Calculated properties

formula & system & theory & remark & result \\
\hline
oxygen vacancy in amorphous InGaZnO$_{4}$ & O coordination 3 In + 1 Ga, mean of 6 sites & HSE06 hybrid DFT & a learned potential made the glass; probably too shallow; leaves out levels buried in the valence band; some of its traps are shallow in r2SCAN, and may ionise in a larger cell & E$_{d}$ − E$_{C}$ (filled KS defect level), q = 0 -0.99 eV \\
fluorinated anatase TiO2(001), with 4.7 terminal F per nm² & - & r2SCAN ΔSCF on r2SCAN+rVV10 geometries & its lab check passed, but had no case like this; the real surface's full reconstruction is left out & BE(O 1s) relative to E$_{vac}$ for interior atoms ~5 Å beneath the surface (single-line experimental calibration) 536.61 eV \\
organosilicate glass (SiCOH) with CH3/Si = 1 (Si$_{22}$C$_{22}$O$_{33}$H$_{66}$ model) & reaction Si-O + NH3 → Si-NH2 + H-O of one molecule with one Si-O bond, single typical site: bond length 1.63 Å, Si under attack with 3 O and 1 C neighbors, departing O with 2 Si neighbors and a bond angle of 133° & r2SCAN+rVV10 & barely checked against measurements; the glass is a bond-switching model; probably about 0.2 eV too low, to judge by coupled cluster on molecules & E(TS) − E(free molecule) − E(empty glass) 1.51 eV; activation energy relative to the molecule's lowest-energy state next to the bond 1.66 eV \\
gaseous AsI2 & name: arsenic diiodide & ωB97M-V//ωB97X-D3(BJ) & a ground state's spin is unsure & As-centred 4p character of the orbital holding the additional electron in the structurally relaxed anion 83 %; I-centred 5p character of the orbital holding the additional electron in the structurally relaxed anion 15 %; √⟨r²⟩ of the excess-electron orbital at the anion's equilibrium structure 2.0 Å \\
elementary step CH$_{2}$CC* → CH$_{2}$* + C2* over the Si termination of hexagonal MoSi$_{2}$(10$\bar{1}$1) & - & r2SCAN+rVV10//rev-vdW-DF2 & the same calculation in rev-vdW-DF2 missed its lab check; the surface itself rearranges; the barrier may be too low, as DFT didn't follow the whole path & energy barrier for the surface reaction from the adsorbed initial state 0.96 eV \\
gas-phase dissociative electron attachment e⁻ + InMe2(tBu) → InMe2⁻ + tBu & - & PBE0-D3(BJ)//ωB97X-D3(BJ) & not checked against measurements & reaction threshold energy from thermochemistry at 0 K 0.86 eV \\
fluorine-terminated m-HfO$_{2}$($\bar{1}$11) with a F surface density of 18.3 nm⁻² & etch step *HfF4 + HCl(g) → *HfF4-Cl + H (on 1 O) (HCl splitting its H-Cl bond), initial bond lengths at one Hf site: Hf–O 1.96, 1.98, 2.22 Å, Hf–F 2.01, 2.05, 2.14, 2.34 Å, cell area 1.31 nm² & r2SCAN+rVV10 & not checked against measurements; the surface is metastable, as it has a lower form & activation energy E$_{a}$, referenced to the adsorbed state 1.10 eV; energy of the transition state relative to the isolated reactants 0.70 eV; transition-state energy relative to the final state, E$_{TS}$ − E$_{FS}$ 0.06 eV; overall activation energy, taken as the largest climb from any state to a later one 1.10 eV \\
wz-CoO(0001) with 5.7 bridging OH nm⁻², as a model of the native oxide on cobalt & Mo(CO)6 adsorbed, A = 1.40 nm², P = 10 Pa & transition-state theory on HSE06-D3(BJ)//r2SCAN+rVV10 & not checked against measurements & log10(equilibrium coverage) of the molecularly adsorbed species at 250 °C, as a fraction of sites and with reactions neglected -7.2 \\
a-SiCN:H with 39 at.% H (modeled as Si$_{36}$N$_{22}$C$_{28}$H$_{54}$) & one HF molecule, saddle point at one simulation cell's bottleneck, Si13C10N3 ring, centered 2 Å from the closest atom of the pristine glass, closest contact H···H = 1.58 Å & r2SCAN+rVV10 & the glass is a bond-switching model; for the intact gas, which may also react with the glass & highest harmonic eigenfrequency of the guest with the glass immobilised 3790 1/cm; 2nd highest harmonic eigenfrequency of the guest with the glass immobilised 400 1/cm; 3rd highest harmonic frequency of the guest (host atoms fixed) 380 1/cm; 4th highest harmonic vibrational wavenumber of the guest in the rigid glass 240 1/cm; 5th highest harmonic vibrational wavenumber of the guest in the rigid glass 150 1/cm \\
the aqueous conversion of [CeF3(H2O)3] (distorted octahedral, doublet) to [CeF3(H2O)4] (pentagonal bipyramidal, doublet) & balanced by liquid water & PBE0-D3(BJ)/SMD//B3LYP-D4 with no outer waters & not checked against measurements & ΔG° at 25 °C 8.4 kJ mol⁻¹ \\
single Bi atom adsorbed on Ag(111) & - & transition-state theory on PBEsol with r2SCAN+rVV10's prefactor & the same calculation in r2SCAN+rVV10 missed its lab check on barriers; only a scale, as the barrier is under 3 kT & site-to-site jump frequency per path along the easiest direction at 25 °C 1e+11 s⁻¹; site-to-site jump frequency per path along the easiest direction at 100 °C 1.7e+11 s⁻¹; site-to-site jump frequency per path along the easiest direction at 250 °C 2.9e+11 s⁻¹; site-to-site jump frequency per path along the easiest direction at 400 °C 4e+11 s⁻¹ \\
CH$_{3}$CH$_{2}$CH$_{3}$ adsorbate on Ru/Si-terminated RuSi(110) in the CsCl structure & - & rev-vdW-DF2 & this method missed its lab check & adsorption energy ΔE$_{ads}$ (exothermic negative) -0.37 eV; formation energy with CH$_{4}$(g) and H$_{2}$(g) as reference states 0.96 eV \\